Calculated properties

Within PBEsol, CsRbZn2Bi2 (P4mm, tetragonal) is found to have a calculated band gap of 0.00 eV. Within r²SCAN, ZrBi (P213, cubic) is found to have a frequency of the lowest Γ-point optical mode (negative values denote imaginary frequencies) of 72.80 cm-1. Within r²SCAN, ScPtSi (I41md, tetragonal) is found to have an enthalpy of formation of -1.12 eV per atom. WMnFeZn (F-43m, cubic) was studied in MACE-MPA-0 (machine-learned potential), where its enthalpy of formation equals 0.07 eV per atom.